DFT results

Q: What does ωB97M-V/SMD//B3LYP-D4 give for the third transition state in the aqueous cleavage of the Zr-O bond of Zr(OSiH3)2(OH)-OSiH3 (a cluster model of a silicate of Zr) by H3PO4 (3 further explicit waters, etchant at 1 mol/L, a path on which the metal first binds the new group; at this point: Zr-O breaks)?
A: The Zr-O Wiberg bond order (bond to the leaving group) is 0.14, the intrinsic atomic orbital charge on the central Zr is 1.76 e and the intrinsic atomic orbital charge on the leaving O is -0.89 e.

Q: What does ωB97M-V/SMD//B3LYP-D4 give for the first intermediate of Zr–O bond scission in Zr(OH)F2-OZr(OH)3 (ZrO2 cluster model) by H3PO4 in water (3 further explicit waters, etchant at 1 mol/L, a path on which the metal first binds the new group; at this point: with the bond whole and a new group other than water on the metal)?
A: The Zr-O Wiberg bond order (bond to the leaving group) is 0.96, the intrinsic atomic orbital charge on the central Zr is 1.80 e and the intrinsic atomic orbital charge on the leaving O is -0.79 e.